Calculated properties

When VTi3Si2Ge2 (Pm) is calculated with PBEsol, the Debye temperature (elastic) is 509.4 K.

When Sr₂CuCoSi₂ (P4̄m2, #115) is calculated with r²SCAN+rVV10, the net spin moment is 0.21 Bohr magnetons per atom.